First-principles data

| formula | case | functional | remark | triplet-path quantum tunneling correction factor (Eckart method, highest TS, T = 100 °C) | triplet-path quantum tunneling correction factor (Eckart method, highest TS, T = 200 °C) | triplet-path quantum tunneling correction factor (Eckart method, highest TS, T = 300 °C) | triplet-path quantum tunneling correction factor (Eckart method, highest TS, T = 400 °C) |
|---|---|---|---|---|---|---|---|
| gas-phase reaction CoCp(CO)2 + Si(OH)(OSiH3)3 → Co(OH)(CO)2 + Si(OSiH3)3(cyclo[CHCHCHCHCH]) | second reactant: a molecular model of a lone silanol; surface modeled: silica | ωB97M-V//ωB97X-D3(BJ) | another of the model's groups binds in the highest saddle, which may lie too low | 1 | 1 | 1 | 1 |